First-principles data

Pb<sub>3</sub>SnHg<sub>2</sub>Te<sub>6</sub> in #65
functional: BLYP
remark: doubtful: it includes the strain energy of another functional's geometry
heat of formation: -0.16 eV per atom

TiCo<sub>2</sub>IrSi<sub>5</sub> in #156, ε<sub>biax</sub> = -0.5% in the (0001) plane
functional: SevenNet-0 (machine-learned potential)
strain-induced change in total energy: 0.358 meV/atom
mean in-plane stress σ<sub>∥</sub> (positive = tensile): -0.804 GPa